Simulation summary

crystal & case & method & remark & result \\
\hline
InP–In$_{0.3125}$Ga$_{0.6875}$As$_{0.9375}$P$_{0.0625}$ heterointerface on a (001) InP substrate & - & HSE06 + SOC & - & electron barrier from InP into In$_{0.3125}$Ga$_{0.6875}$As$_{0.9375}$P$_{0.0625}$ -0.252 eV; hole barrier from InP into In$_{0.3125}$Ga$_{0.6875}$As$_{0.9375}$P$_{0.0625}$ -0.505 eV; computed E$_g$(InP) 1.384 eV; computed E$_g$(In$_{0.3125}$Ga$_{0.6875}$As$_{0.9375}$P$_{0.0625}$) 0.628 eV \\
cubic ScSb(100) on top of orthorhombic BaGeO$_3$(001) & - & r²SCAN+rVV10 & this method failed a lab check: work of separation & interfacial work of separation 0.70 J/m² \\
NiAs/GaN(0001) metal-semiconductor junction & - & r²SCAN with HSE06 band edges & this method failed its lab check & n-type Schottky barrier height 0.93 eV; p-type Schottky barrier height 2.22 eV \\
P-4m2 AlGaAs2(100) [zincblende (110)] on I-42d ZnGeAs2(110) & - & HSE & not checked against measurements & hole barrier from AlGaAs$_2$ into ZnGeAs$_2$ -0.34 eV; electron barrier from ZnGeAs$_2$ into AlGaAs$_2$ 0.38 eV \\
Ni(001) coating on LaOCl(001) & - & r²SCAN+rVV10 with HSE06 band edges & - & n-type Schottky barrier height 1.77 eV \\
hexagonal WC(10$\bar{1}$0) on top of cubic AcH$_2$(110) & - & r²SCAN+rVV10 & - & interfacial work of separation 2.17 J/m²; smallest cross-interface atomic separation 2.53 Å; V$_{CPD}$ 3.69 eV \\
orthorhombic Si$_2$N$_2$O(110) deposited on cubic K$_3$OI(110) & - & r²SCAN+rVV10 with HSE06 band edges & - & hole barrier from Si$_2$N$_2$O into K$_3$OI -2.35 eV; electron barrier from K$_3$OI into Si$_2$N$_2$O 1.94 eV \\
rhombohedral NaHF$_2$(11$\bar{2}$0) on top of rhombohedral InBO$_3$(10$\bar{1}$1) & - & r²SCAN+rVV10 & - & interfacial work of separation 0.77 J/m²; smallest cross-interface atomic separation 2.10 Å; interfacial dipole energy -1.43 eV \\
Mg$_2$Er/4H-SiC(0001) metal-semiconductor junction & - & r²SCAN & - & interfacial energy σ 0.90 J/m² \\
monolayer MoO$_3$ stacked on monolayer HfNBr & - & HSE06 with r²SCAN's spin-orbit shift & unreliable, as it has next to no gap & computed E$_g$(HfNBr) 2.972 eV; computed E$_g$(MoO$_3$) 3.037 eV \\
crystalline Pt on amorphous Al2O3 with 4.5 O/nm² between them & - & r²SCAN & a learned potential made the glass & work function of the metal surface exposed by separating the interface 6.374 eV; unrelaxed W$_{sep}$ 1.501 J/m² \\
LuSi/AlN(0001) metal-semiconductor junction & - & r²SCAN & - & interfacial energy σ 1.88 J/m² \\
Ni$_2$Si/4H-SiC(000$\bar{1}$) metal-semiconductor junction & - & r²SCAN & - & interfacial energy σ 1.91 J/m² \\
trigonal ThCu$_2$P$_2$(0001) on top of orthorhombic PbBr$_2$(001) & - & r²SCAN+rVV10 & - & interfacial work of separation 0.41 J/m²; smallest cross-interface atomic separation 2.65 Å; interfacial dipole energy 0.53 eV \\
a-La$_{0.6}$Si$_{0.4}$O$_{1.7}$/4H-SiC gate stack & - & r²SCAN & a learned potential made the glass & mass density of the insulator 4.930 g/cm³; ε$_∞$ of the gate dielectric 3.391 \\
amorphous Si0.6Ga0.4O1.8 on 4H-SiC & - & r²SCAN with hybrid band edges & a learned potential made the glass; this method failed a lab check: barrier for electrons & CBO (Si$_{0.6}$Ga$_{0.4}$O$_{1.8}$ relative to 4H-SiC) 0.872 eV \\
hexagonal AuSn(0001) on top of hexagonal Sr(0001) & - & r²SCAN+rVV10 & - & interfacial work of separation 2.84 J/m²; smallest cross-interface atomic separation 3.05 Å; V$_{CPD}$ 1.95 eV \\
PtZn on SiGe(110) & - & r²SCAN with HSE06 band edges & this method failed its lab check & n-type Schottky barrier height 0.72 eV; p-type Schottky barrier height 0.32 eV \\
monoclinic SrBi$_2$O$_4$(100) on top of tetragonal ZrSiO$_4$(100) & - & r²SCAN+rVV10 & - & interfacial work of separation 0.51 J/m²; smallest cross-interface atomic separation 2.07 Å; interfacial dipole energy -2.25 eV \\
WIr/GaP(001) metal-semiconductor junction & - & r²SCAN & - & interfacial energy σ 1.14 J/m² \\
β-Al0.75In0.25GaO3/β-Al1.5In0.25Ga0.25O3 on β-Ga2O3(010) & - & a dielectric-dependent hybrid + SOC & this method failed a lab check: barrier for holes & hole barrier from β-Al$_{0.75}$In$_{0.25}$GaO$_3$ into β-Al$_{1.5}$In$_{0.25}$Ga$_{0.25}$O$_3$ 0.170 eV \\
S substituting for As or P at the In$_{0.5}$Ga$_{0.5}$P/GaAs(001) interface & incorporated dose: 1.56x10^14 at/cm2 & HSE & - & energy of segregation to the interface from within GaAs -0.18 eV; energy of segregation to the interface from within In$_{0.5}$Ga$_{0.5}$P 0.01 eV; partition energy in In$_{0.5}$Ga$_{0.5}$P relative to GaAs -0.19 eV \\
rhombohedral KErS$_2$(10$\bar{1}$1) deposited on tetragonal ZnGeP$_2$(110) & - & r²SCAN+rVV10 with HSE06 band edges & 4f levels left out & hole barrier from KErS$_2$ into ZnGeP$_2$ -1.40 eV; electron barrier from ZnGeP$_2$ into KErS$_2$ -0.07 eV \\
P42/nmc ZrO2(101) on Pmn21 AgCu2PS4(010) & - & r²SCAN+rVV10 with HSE06 band edges & - & hole barrier from ZrO$_2$ into AgCu$_2$PS$_4$ -2.53 eV; electron barrier from AgCu$_2$PS$_4$ into ZrO$_2$ 0.67 eV \\
hexagonal Lu(10$\bar{1}$0) on top of tetragonal HfH$_2$(101) & - & r²SCAN+rVV10 & - & interfacial work of separation 2.59 J/m²; smallest cross-interface atomic separation 2.08 Å; V$_{CPD}$ -0.14 eV \\
SnSe on ZnPS3 & - & r²SCAN+rVV10 with HSE06 band edges & this method failed a lab check: barrier for holes & hole barrier from ZnPS$_3$ into SnSe -2.078 eV \\
Al0.25Ga0.75As0.625Sb0.375/In0.3125Al0.6875As0.8125Sb0.1875 on InP(001) & - & HSE06 + SOC & - & electron barrier from Al$_{0.25}$Ga$_{0.75}$As$_{0.625}$Sb$_{0.375}$ into In$_{0.3125}$Al$_{0.6875}$As$_{0.8125}$Sb$_{0.1875}$ 0.168 eV; hole barrier from Al$_{0.25}$Ga$_{0.75}$As$_{0.625}$Sb$_{0.375}$ into In$_{0.3125}$Al$_{0.6875}$As$_{0.8125}$Sb$_{0.1875}$ 0.347 eV; computed E$_g$(Al$_{0.25}$Ga$_{0.75}$As$_{0.625}$Sb$_{0.375}$) 0.985 eV; computed E$_g$(In$_{0.3125}$Al$_{0.6875}$As$_{0.8125}$Sb$_{0.1875}$) 1.501 eV \\
hexagonal V$_2$AlC(0001)/orthorhombic Y$_3$TaO$_7$(110) & - & r²SCAN+rVV10 with HSE06 band edges & this method failed a lab check: a barrier's change between two metals on one substrate & n-type Schottky barrier height 0.61 eV; p-type Schottky barrier height 4.46 eV \\
cubic ScAl$_3$(100) on top of cubic RuAl(110) & - & r²SCAN+rVV10 & - & interfacial work of separation 4.14 J/m²; smallest cross-interface atomic separation 2.52 Å; V$_{CPD}$ -0.36 eV \\
Ru/AlGaAs$_2$(110) metal-semiconductor junction & - & r²SCAN & - & interfacial energy σ 1.30 J/m² \\
RhTe$_2$/1L WSSe (S side down) junction & - & r²SCAN+rVV10 with HSE06 band edges & this method failed a lab check: a barrier's change between two contacts, against spectra & n-type Schottky barrier height 0.873 eV; p-type Schottky barrier height 1.057 eV \\
Zr$_5$Si$_3$/SiGe(110) metal-semiconductor junction & - & r²SCAN & - & interfacial energy σ 0.81 J/m² \\